{"formula": "WC-type molybdenum phosphide", "case": "-2.4% (0001) biaxial strain", "xc": "PET-MAD-S 1.6 (machine-learned potential)", "total energy per atom referenced to zero strain [meV/atom]": 18.36, "direction-averaged in-plane stress σ_ip (positive for tension) [GPa]": -8.715}
{"formula": "barium bismuth niobium oxide (Ba2BiNbO6)", "sg": "Fm-3m, #225", "xc": "PBE", "bulk modulus B_0 [GPa]": 124}
{"formula": "SnGeSi", "sg": "Pmm2, #25", "case": "ε_[001] = +1.5%, uniaxial", "xc": "r2SCAN", "a-axis lattice constant [angstrom]": 4.122, "lattice parameter b [angstrom]": 4.153, "cell parameter along the c axis [angstrom]": 18.02, "theoretical density [g/cm³]": 4.724, "⟨d_NN⟩ [angstrom]": 2.517, "shortest Si–neighbor distance in the first coordination shell [angstrom]": 2.429}
{"formula": "praseodymium oxysulfide (Pr2O2S)", "sg": "P-3m1, #164", "xc": "PBEsol", "density of states within about 0.2 eV of the Fermi energy [states/eV per atom]": 2.509, "spin polarization ratio near the Fermi energy [%]": 100, "highest spin magnetic moment among all atomic sites [μ_B]": 1.848}
{"formula": "Al2SbCl", "sg": "P-6m2, #187", "xc": "rev-vdW-DF2", "density of states within about 0.2 eV of the Fermi energy [states/eV per atom]": 0.268}
{"formula": "cubic disodium sulfide", "case": "-1.6% (001) biaxial strain", "xc": "HSE06@PBE", "calculated lowest direct bandgap [eV]": 3.452}
{"formula": "tin molybdenum sulfide (SnMoS4)", "sg": "P-6m2, #187", "xc": "PBE+D3(BJ)", "lowest optical phonon frequency at Γ (imaginary shown as negative) [cm^-1]": 36.85}
{"formula": "ruthenium iridium nickel silicide (Ru2IrNiSi8)", "sg": "P2/m, #10", "case": "(001) in-plane biaxial strain of +1%, no out-of-plane cell relaxation", "xc": "r2SCAN", "density of states within about 0.4 eV of the Fermi energy [states/eV per atom]": 0.405, "total energy per atom referenced to zero strain [meV/atom]": 3.019, "direction-averaged in-plane stress σ_ip (positive for tension) [GPa]": 3.447}
{"formula": "ordered W0.5Mo0.5S2", "sg": "Pm, #6", "case": "-0.5% (001) biaxial strain", "xc": "GFN1-xTB (tight binding)", "atomic volume [A^3/atom]": 17.0}
{"formula": "indium gallium aluminum phosphide (In4GaAl2P7)", "sg": "R3m, #160", "case": "under uniaxial strain of -3% in the [0001] direction, other dimensions fixed", "xc": "PBE", "electron effective mass [m₀]": 0.17}
{"formula": "Ca2H3PO6", "sg": "P-62m, #189", "xc": "PBEsol", "atomic volume [A^3/atom]": 10.2}
{"formula": "intermetallic Ni2Cu3", "sg": "C2/m, #12", "case": "+2% (001) biaxial strain", "xc": "EAM (force field)", "atomic volume [A^3/atom]": 11.8}
{"formula": "Mg4SnSiO8", "sg": "P3m1", "case": "+0.5% uniaxial strain along [0001]", "xc": "rigid-ion Morse (force field)", "atomic volume [A^3/atom]": 11.7}
{"formula": "ordered Cd0.8Zn0.2O", "sg": "I4/mmm, #139", "xc": "MACE-MPA-0 (machine-learned potential)", "bulk modulus B_0 [GPa]": 126}
{"formula": "TiZrO4", "sg": "R-3m", "xc": "rSCAN", "harmonic average of the effective mass of holes over crystal directions [m₀]": 0.725}
{"formula": "ordered GeZr0.5Ti0.5O3", "sg": "Fm-3m, #225", "xc": "MACE-MPA-0 (machine-learned potential)", "atomic volume [A^3/atom]": 13.0}
{"formula": "NbS2Cl2", "sg": "C2/m, #12", "case": "ε_[001] = -1.2%, uniaxial", "xc": "GW (G0W0 from PBEsol)", "calculated lowest direct bandgap [eV]": 2.433}
{"formula": "cobalt hexafluorozirconate (CoZrF6)", "sg": "Fm-3m, #225", "case": "in the unit cell of CrZrF6", "xc": "RPBE", "density of states within about 0.2 eV of the Fermi energy [states/eV per atom]": 0.924, "spin polarization ratio near the Fermi energy [%]": -100, "highest spin magnetic moment among all atomic sites [μ_B]": 2.728}
{"formula": "cesium gallium fluoride (CsGaF4)", "sg": "I-4m2, #119", "xc": "SevenNet-l3i5 (machine-learned potential)", "lowest optical phonon frequency at Γ (imaginary shown as negative) [cm^-1]": -45.88}
{"formula": "Al2SeS", "sg": "P-6m2", "case": "P-6m2 order with 0% unlike pairs", "xc": "HSE06@PBE", "calculated VBM–CBM gap [eV]": 2.03}
{"formula": "aluminium arsenate (AlAsO4)", "sg": "P3121, #152", "case": "+3% (0001) biaxial strain", "xc": "PBE", "calculated lowest direct bandgap [eV]": 3.808}
{"formula": "anatase-type zirconium oxide", "case": "-2% (110) biaxial strain", "xc": "PBE", "electron effective mass [m₀]": 0.60}
{"formula": "Nb8CN7", "sg": "C2/m, #12", "xc": "optB88-vdW", "density of states within about 0.4 eV of the Fermi energy [states/eV per atom]": 0.284}
{"formula": "mercury copper bromide (HgCuBr2)", "sg": "P-4m2, #115", "xc": "PBE+D4", "lowest optical phonon frequency at Γ (imaginary shown as negative) [cm^-1]": -73.67}
{"formula": "lithium calcium phosphide (LiCaP)", "sg": "P-62m, #189", "case": "(0001) in-plane biaxial strain of +2%, no out-of-plane cell relaxation", "xc": "rSCAN", "electron effective mass [m₀]": 0.39}
{"formula": "intermetallic Co5Pt3Pd2", "sg": "P2/m, #10", "case": "spin-paired calculation", "xc": "PBEsol", "density of states within about 0.4 eV of the Fermi energy [states/eV per atom]": 2.167}
{"formula": "Ca4CI4", "sg": "I4/mmm, #139", "xc": "PBEsol", "atomic volume [A^3/atom]": 28.4}
{"formula": "copper cadmium tin oxide (Cu2Cd3Sn3O8)", "sg": "C2, #5", "xc": "SevenNet-0+D3(BJ) (machine-learned potential)", "remark": "doubtful: it relaxed to a cell whose proportions differ from the given one's by over 8%", "atomic volume [A^3/atom]": 14.9}
{"formula": "Pt2Co2GeSi3", "sg": "Pm", "xc": "PBEsol", "density of states within about 0.2 eV of the Fermi energy [states/eV per atom]": 0.246}
{"formula": "Sc2InGaO6", "sg": "Cm", "case": "-0.75% uniaxial strain along [010]", "xc": "MACE-MPA-0 (machine-learned potential)", "total energy per atom referenced to zero strain [meV/atom]": 0.314, "longitudinal stress in uniaxial tension (+) or compression (−) [GPa]": -1.036}
{"formula": "intermetallic CoRhPt2Cu2", "sg": "Pmm2, #25", "case": "in the unit cell of CoRhNi2Cu2", "xc": "PBEsol", "⟨d_NN⟩ [angstrom]": 2.458, "Pt-site bond length averaged over the 12 nearest neighbours [angstrom]": 2.525}
{"formula": "cubic perovskite SRO", "xc": "PBE", "remark": "doubtful", "magnetic moment per atom [Bohr magnetons per atom]": 0.37, "experiment": "SrRuO3 (Pnma): saturation moment per atom 0.32 μB"}